Ga5H9 [I4mm, tetragonal], at 2 GPa by rev-vdW-DF2 => median optical transition energy 4.396 eV
CaAuP [P-6m2] by PET-OMat-S (machine-learned potential) => shear modulus (VRH average) 32.06 GPa, Hill-averaged Young's modulus 83.51 GPa, second-order elastic constant C11 148.5 GPa, second-order elastic constant C12 74.05 GPa, second-order elastic constant C13 39.61 GPa, second-order elastic constant C33 78.80 GPa
As3Be4Cs [P4/mmm, tetragonal], +1.5% [001] uniaxial strain by mBEEF => average volume per atom 19.2 Å³ per atom
IrMnO4 [P2_1, monoclinic] by BEEF-vdW (remark: doubtful) => magnetization M 0.35 Bohr magnetons per atom
InU [P4/mmm, tetragonal] by PBEsol => transverse sound velocity v_t of the polycrystalline aggregate 2.078 km s⁻¹, Debye temperature Θ_D from the average sound velocity 246.9 K
Pb3Te5Zn2 [R-3m, rhombohedral], in the Pb3Cd2Te5 lattice by PBEsol => N(E) within ~0.2 eV of E_F 0.126 states/eV per atom
GaIn3P2Sb2 [Pm, monoclinic] by r2SCAN => N(E) within ~0.2 eV of E_F 0.067 states/eV per atom
B6CNa [Amm2, orthorhombic], +1% (001) biaxial strain by PBEsol => average volume per atom 8.1 Å³ per atom
Pb3Se5Sn3Te [P3m1, trigonal] by PBEsol => formation energy from the elements -0.46 eV/atom
Cu3Ni [P63/mmc], on the lattice of Cu3Al by LAK => N(E) within ~0.2 eV of E_F 0.487 states/eV per atom
AsTe2 [C2/m, monoclinic], -3% [100] uniaxial strain by rev-vdW-DF2 => energy relative to the unstrained structure 4.290 meV atom⁻¹, uniaxial stress (tension positive) -1.426 GPa
ScMn2Ga5 [I4/mmm], spins ferromagnetic by r2SCAN => magnetization M 0.70 Bohr magnetons per atom
Fe5CoNi [Cm], -1.5% biaxial strain in the (100) plane by GAM => magnetization M 2.40 Bohr magnetons per atom
CuFeNaSeTe [P3m1, trigonal] by PBEsol => N(E) within ~0.4 eV of E_F 0.719 states/eV per atom, DOS spin polarization near E_F -65.68 %, maximum spin magnetic moment on a single atom 3.087 μ_B
OsP4 [C2221] by MACE-MPA-0 (machine-learned potential) => formation energy from the elements -0.39 eV/atom
TaVMo [Imma], +3.6% shear strain between [010] and [001] by PBEsol => N(E) within ~0.2 eV of E_F 0.475 states/eV per atom, energy relative to the unstrained structure 5.116 meV atom⁻¹, shear stress 2.925 GPa